Simulation summary

With r2SCAN+rVV10, we obtain for KLiAgSbSe4 (I-4) a formation energy per atom of -0.69 eV/atom.